Simulation summary

We ran PBEsol on a Si atom occupying an Al lattice site (SiAl) in zinc blende AlP (1/16 substitution) and found that its lattice constant a is 5.451 Å, its mean distance from the doped site to its 4 nearest neighbours is 2.280 Å and its change in volume per atom is -1.111 %.